Simulation summary

At the r2SCAN level, Cd(In) (site 1 of 2) in tetragonal In3Pd12Pt (P4/mmm) (1-in-6 replacement) shows an a of 3.960 Å, a unit-cell edge length c of 16.01 Å, a mean dopant–neighbour distance over the 12 closest atoms of 2.829 Å and a change in average atomic volume of -0.064 %.
At the r2SCAN level, Ag(Cu) (site 2 of 2) in kesterite-type ZnCu2GeTe4 (1-in-10 replacement) shows an a of 6.056 Å, a unit-cell edge length c of 12.00 Å, a mean dopant–neighbour distance over the 4 closest atoms of 2.756 Å and a change in average atomic volume of 1.195 %.
At the PBEsol level, a (100) film of NbRh5 (about 8 Å thick) shows an a of 3.837 Å, a lattice parameter b of 11.45 Å, a mean nearest-neighbour distance of 2.610 Å and a thickness d from the bottommost to the topmost atom of 5.619 Å.
At the r2SCAN level, trigonal Pt3Ti2ZrSi3 (P3m1) shows an a of 4.203 Å and a unit-cell edge length c of 10.34 Å.
At the r2SCAN level, Ag(Cu) (10-fold site) in monoclinic Al5Cu3Ir2 (C2/m) (1-in-12 replacement) shows an a of 11.97 Å, a lattice parameter b of 4.115 Å, a unit-cell edge length c of 7.056 Å, a mean dopant–neighbour distance over the 10 closest atoms of 2.661 Å and a change in average atomic volume of 1.538 %.
According to r2SCAN, Na(Nb) in hexagonal Au2Nb (P6/mmm) (1-in-9 replacement) has an a of 4.671 Å, a unit-cell edge length c of 2.756 Å, a mean dopant–neighbour distance over the 14 closest atoms of 3.014 Å and a change in average atomic volume of 0.849 %.
At the r2SCAN level, Zn(Al) in cubic AlY3N (Pm-3m) (1-in-7 replacement) shows an a of 4.768 Å, a mean dopant–neighbour distance over the 12 closest atoms of 3.365 Å and a change in average atomic volume of -0.035 %.
At the r2SCAN+D3(BJ) level, Ga substituting for Sc in ScSCl (Pmmn) (1 in 8) shows an a of 3.647 Å, a lattice parameter b of 5.085 Å, a unit-cell edge length c of 7.320 Å, a mean dopant–neighbour distance over the 6 closest atoms of 2.447 Å and a change in average atomic volume of -1.139 %.
At the r2SCAN level, C(B) in trigonal ZnPt9La3B2 (P-3m1) (1-in-4 replacement) shows an a of 5.791 Å, a unit-cell edge length c of 9.356 Å, a mean dopant–neighbour distance over the 6 closest atoms of 2.108 Å and a change in average atomic volume of -0.122 %.
At the r2SCAN level, Sc2SiSe (R-3m) shows an a of 3.846 Å, a unit-cell edge length c of 19.34 Å, a density ρ of 3.961 g/cm^3, a mean nearest-neighbour distance of 2.718 Å and a min. internuclear distance of 2.692 Å.
According to r2SCAN, orthorhombic Cu5Pd5Y2 (Pmmm) has an a of 4.319 Å, a lattice parameter b of 4.997 Å and a unit-cell edge length c of 8.921 Å.
According to r2SCAN, Se(In) in wurtzite InAs (P6_3mc) (1-in-18 replacement) has an a of 4.330 Å, a unit-cell edge length c of 7.078 Å, a mean dopant–neighbour distance over the 4 closest atoms of 2.707 Å and a change in average atomic volume of 0.879 %.